DFT results

Formula & System & Theory & Remark & net areal density of Rh atoms added per cycle at 400 °C [atoms/nm²] \\
\hline
thermal ALD of Rh on Rh(111) from Rh(CH2CHCHCH2)Cp, then N2H4 & doses: 10 Pa for 2 s then 100 Pa for 10 s, with 5 s purges & a mean-field microkinetic model on optB88-vdW//rev-vdW-DF2 (worse than guessing on published processes) & this model missed its lab check; the precursor already loosens a ligand as it lands; the model has no sink for the precursor's carbon, so any that stays limits growth; self-limited growth & 1.8 \\